[DFT-PBE] HfIr₃Rh₃As₄ [Amm2], +2% biaxial strain in (100), no Poisson relaxation: mean distance to the nearest neighbour = 2.506 Å, shortest distance from Ir to its first shell of neighbours = 2.408 Å